Computed values

compound & space group & system & theory & result \\
\hline
Mg$_2$WO$_5$ & Cmcm & - & DFT-PBEsol & low-frequency dielectric constant 36.2 \\
HfMoSe2Te2 & P3m1 & - & rVV10 & elastic constant C$_{33}$ 43.23 GPa; elastic constant C$_{44}$ 14.45 GPa; ν (Hill average) 0.245 \\
BaCu$_2$Se$_2$ & P-3m1 & on the lattice of SrCu2Se2 & DFT-PBEsol & minimum optical phonon frequency ω$_{min}$ at the Γ point (imaginary modes negative) 44.67 cm⁻¹ \\
ordered In$_{0.25}$Ga$_{0.75}$Te$_{0.75}$S$_{0.25}$ & P3m1 & at 1 GPa & MACE-MPA-0+D3(BJ) (machine-learned potential) & minimum optical phonon frequency ω$_{min}$ at the Γ point (imaginary modes negative) 24.77 cm⁻¹ \\